At the r2SCAN+rVV10 on r2SCAN geometries level, Ga_i in CDO (SiCOH), CH3/Si = 2/3 (energetically preferred site of each cell, arithmetic mean over cells) (remark: not checked against measurements; the glass is a bond-switching model; inside a band) shows a transition level above valence band (+2/+1) of -0.29 eV.
According to r2SCAN, a H$_{i}$-H$_{i}$ pair in m-hafnium oxide (total magnetization (μB): 1 for q = -1, 0 for q = -2, metastable minimum for q = -1) (remark: one charge is never the lowest (negative U); it has rearranged away from the named sites; the pair isn't bound at some charges; this method missed its lab check) has a transition level above valence band (-1/-2) of 2.11 eV and a transition level below conduction band (-1/-2) of 2.48 eV.
At the DD-RSH-CAM level, the W$_{i}$ defect in zinc-blende aluminum phosphide (F$\bar{4}$3m) (remark: a lower state may be missing; spin-orbit coupling matters here, and is left out; less sure for a partly filled d or f shell; a charge may not be stable; this method missed its lab check) shows a transition level above valence band (+3/+2) of 0.28 eV and a transition level below conduction band (+3/+2) of 2.21 eV.
According to r2SCAN+rVV10 on r2SCAN geometries, an extra Sn atom in fluorosilicate glass (SiOF) with 7% F (energetically preferred site of each cell, arithmetic mean over cells) (remark: not checked against measurements; the glass is a bond-switching model) has a transition level above valence band (+2/+1) of 2.29 eV and a transition level above valence band (+1/0) of 3.83 eV.
At the HSE06 level, the P$_{O}$ defect in sapphire (alumina) (ground-state configuration in each charge state) (remark: not checked against measurements) shows a transition level above valence band (+1/0) of 3.68 eV, a pressure coefficient of the transition level's height above the valence band (+1/0) of 2 meV/GPa and a pressure coefficient of the transition level's depth below the conduction band (+1/0) of 49 meV/GPa.
At the HSE06 level, the Ta$_{i}$ defect in ZB gallium arsenide (remark: a lower state may be missing; spin-orbit coupling matters here, and is left out; less sure for a partly filled d or f shell; this method missed its lab check) shows a transition level above valence band (+2/+1) of 0.90 eV, a transition level below conduction band (+2/+1) of 0.45 eV, a transition level above valence band (+1/0) of 1.28 eV and a transition level below conduction band (+1/0) of 0.08 eV.
At the r2SCAN level, interstitially incorporated Na in amorphous Si$_4$O$_5$N$_2$ (energetically preferred site of each cell, arithmetic mean over cells) (remark: not checked against measurements; a learned potential made the glass; charge or spin leaves the guest in some cells) shows a transition level above valence band (+1/0) of 2.73 eV.
According to DD-RSH-CAM, the Hf$_{Mo}$ defect in hexagonal molybdenum ditelluride (remark: spin-orbit coupling matters here, and is left out; less sure for a partly filled d or f shell) has a transition level above valence band (0/-1) of 0.31 eV, a transition level below conduction band (0/-1) of 0.83 eV, a transition level above valence band (-1/-2) of 0.66 eV and a transition level below conduction band (-1/-2) of 0.48 eV.
According to DD-RSH-CAM, the Sr$_{Si}$ defect in beta-silicon nitride (remark: a charge may not be stable) has a transition level above valence band (-1/-2) of 3.05 eV and a transition level below conduction band (-1/-2) of 3.84 eV.
At the r2SCAN with HSE06 band edges level, the La$_{Dy}$ defect in dysprosium oxide (Ia$\bar{3}$) (lattice site of multiplicity 8 and Wyckoff letter a, bonded to 6 O, bond lengths averaging 2.28 Å) (remark: less sure for a partly filled d or f shell; the host's gap may be too narrow) shows a transition level above valence band (0/-1) of 5.31 eV and a transition level below conduction band (0/-1) of 0.14 eV.
Experiment gives GaN (P63mc) a defect level above the valence band of 0.6 eV (for As, donor-like state, approximate value). According to r2SCAN with HSE06 band edges, the As$_{N}$ defect in wurtzite gallium nitride (P6$_3$mc) (remark: the host's gap may be too narrow) has a transition level above valence band (+1/0) of 0.81 eV and a transition level below conduction band (+1/0) of 2.41 eV.
According to r2SCAN, N on O's site in amorphous In-Ga-Zn oxide (In:Ga:Zn = 10:1:1) (at an O site originally bonded to Ga at 1.83 Å, Zn at 1.94 Å, In at 2.13 Å) (remark: a learned potential made the glass; not checked against measurements, and a related check on crystals missed; one site in one model; may include the glass's own relaxation) has a transition level above valence band (+1/-1) of 1.21 eV.